First-principles data

The reaction Si-O + HF → Si-F + H-O of one molecule with one Si-O bond in OH-containing amorphous SiO<sub>2</sub> (OH/Si molar ratio 1/6, cell composition Si<sub>36</sub>O<sub>75</sub>H<sub>6</sub>) (mean over 3 typical bonds) was studied in PBE0-D3(BJ) on r2SCAN+rVV10 geometries (remark: barely checked against measurements; the glass is a bond-switching model; probably about 0.2 eV too low, to judge by coupled cluster on molecules; at some sites the attacked bond doesn't fully break), where its saddle-point energy (isolated molecule + pristine glass taken as zero) equals 1.07 eV and its ΔE‡ relative to the molecule's lowest minimum beside the bond equals 1.15 eV.

The reaction Hf(NMe2)4 → Hf(NMe2)3* + NMe2* (Hf(NMe2)4 = tetrakis(dimethylamido)hafnium) at a full inhibitor layer of bis(dimethylamino)dimethylsilane (bound by SiMe2(NMe2)2 + H* → SiC4H12N* + C2H7N; 1.4 per nm²), less one molecule per cell, on Cu<sub>2</sub>O(100) with a bridging OH density of 5.6 nm⁻², as a model of the native oxide on Cu (1.43 nm² cell) was studied in HSE06-D3(BJ)//r2SCAN+rVV10 (remark: not checked against measurements; from a constrained structure, not a true saddle), where its E<sub>TS</sub> relative to the separated reactants equals -0.94 eV and its energy barrier with respect to the adsorbed state equals 0.70 eV.